Calculated properties

| Compound | Space group | System | Theory | Calculated bandgap energy [eV] |
|---|---|---|---|---|
| ZnNi4La2Ge3 | P-4m2 | - | hybrid DFT (HSE06) | 0.00 |
| Bi4SnS7 | P-3m1 | +1.2% strain applied along the [11-20] axis | vdW-DF2 | 0.64 |